Task: estimate the PBEsol result for B1 NaCl (+2.4% biaxial strain in the (110) plane, other dimensions held).
Answer: lowest optical phonon at the zone centre (negative if imaginary) 135.6 cm⁻¹, mean electronic relative permittivity 2.527 and long-wavelength refractive index (mean over directions) 1.590
In the lab, unstrained NaCl (Fm-3m) shows an electronic permittivity of 2.32. In the lab, unstrained NaCl (halite, cubic, Fm-3m) shows a refractive index of 1.544 (at 589 nm).

Q: What does r2SCAN give for Al2Ga4P3As3 (P-4m2, No. 115) (+4.5% uniaxial strain along [100])?
A: The static dielectric constant is 11.9.

Q: What does r2SCAN give for PbB2S4 (I422, No. 97)?
A: The density is 4.376 g/cm³, the mean distance to the nearest neighbour is 2.096 Å, the lattice constant a is 7.237 Å, the lattice constant c is 5.174 Å and the mean distance from S to its 2 nearest neighbours is 1.932 Å.

Task: estimate the PBEsol result for Cu8Ru (I4/mmm, No. 139) (at 9 GPa).
Answer: lowest optical phonon at the zone centre (negative if imaginary) 155.1 cm⁻¹

Task: estimate the r2SCAN+D3(BJ) result for Si2Sb2Te5Se (P1, No. 1).
Answer: hole mass (harmonic mean over directions) 0.674 m_e, highest zone-centre vibration of the computed cell 506.6 cm⁻¹ and energy of mixing from SiSbTe3 and SiSbSe3 in the R-3 structure 3.364 meV/atom

Task: estimate the r2SCAN result for TiZr3O8 (P-43m, No. 215) (remark: without LO-TO splitting).
Answer: highest zone-center phonon 743 cm-1

Q: What does r2SCAN+D4 give for In2NP (Pmn21)?
A: The volume is 19.9 Å³/atom.

Q: What does GFN1-xTB (tight binding) give for Al4As3Sb (Pmm2, No. 25) (+1% biaxial strain in the (001) plane, other dimensions held)?
A: The energy relative to the unstrained cell is 2.011 meV/atom and the mean in-plane stress, positive in tension is 1.393 GPa.

Task: estimate the BEEF-vdW result for NiPd5 (P4/mmm, No. 123).
Answer: bulk modulus 147 GPa

Q: What does HSE06+D3 give for Hf2S3Se (Pm, No. 6) (-0.75% biaxial strain in the (100) plane)?
A: The lattice constant a is 6.136 Å, the lattice constant b is 3.618 Å, the lattice constant c is 6.262 Å, the density is 6.356 g/cm³, the mean distance to the nearest neighbour is 2.544 Å and the shortest distance from Hf to its first shell of neighbours is 2.520 Å.

Task: estimate the PET-OMat-S (machine-learned potential) result for Pt4Ti3 (I4/mmm, No. 139).
Answer: lowest optical phonon at the zone centre (negative if imaginary) 59.86 cm⁻¹

Q: What does PBEsol give for CdIn2SiO6 (R3) (+2.25% biaxial strain in the (0001) plane)?
A: The lowest optical phonon at the zone centre (negative if imaginary) is 91.70 cm⁻¹, the mean electronic relative permittivity is 4.956, the long-wavelength refractive index (mean over directions) is 2.226 and the birefringence (extraordinary less ordinary index) is -0.082.

Task: estimate the PBEsol result for In4AlAs2Sb3 (Cm).
Answer: transverse speed of sound in a polycrystal 2.110 km/s and elastic Debye temperature 223.8 K

Task: estimate the rev-vdW-DF2 result for Fe5Ni (P4/mmm) (remark: not the ground state).
Answer: density of states within about 0.2 eV of the Fermi level 0.902 states/eV per atom, spin polarisation near the Fermi level -23.24 % and largest spin moment on one atom 2.437 μB

Q: What does r2SCAN give for Al4GaP5 (I-4, No. 82)?
A: The formation energy is -0.70 eV/atom.

Q: What does PBEsol give for KNaTa2O6 (Fm-3m)?
A: The shear modulus (Hill average) is 123.0 GPa, the Young's modulus (Hill average) is 307.6 GPa, the elastic constant C11 is 464.7 GPa, the elastic constant C12 is 76.06 GPa and the elastic constant C44 is 89.74 GPa.